Simulation summary

Ag3Ca4 (space group No. 166)
functional: DFT-r2SCAN
density of states at the Fermi energy: 0.91 per eV per atom

Pt9Sc2Y (space group No. 123)
functional: DFT-r2SCAN
density of states at the Fermi energy: 0.74 per eV per atom

Ba3TlI2 (space group No. 71)
functional: r2SCAN+rVV10
density of states at the Fermi energy: 0.55 per eV per atom

Al2InLa8 (space group No. 71)
functional: DFT-r2SCAN
density of states at the Fermi energy: 1.02 per eV per atom